DFT results

## ZnCdSi2Ge2O10 in C2, no. 5
DFT (r2SCAN) results
remark: doubtful: the cell and its end members may not have kept one structure
mixing enthalpy with respect to C2/c CdSiGeO5 and C2/c ZnSiGeO5: 30.52 meV atom⁻¹